DFT results

- orthorhombic BaAu₂Si₂ [#70]: r2SCAN volume 23.0 Å³/atom
- rhombohedral Sr₃Rh₇Zn₂ [#166]: r2SCAN interband ε2 (3 eV) 9.2, interband ε2 (5 eV) 5.2